Simulation summary

According to DFT (r2SCAN), GeSi2 [P3m1] (+2.4% uniaxial strain along [0001], other dimensions held) has a strain energy per atom of 6.918 meV per atom and a uniaxial stress (tension positive) of 4.434 GPa. According to DFT (PBEsol), tetragonal SiS₂ [I4̄2d, tetragonal] (under uniaxial strain of +2.25% in the [110] direction, other dimensions fixed) has a strain energy per atom of 1.335 meV per atom and a uniaxial stress (tension positive) of 0.870 GPa.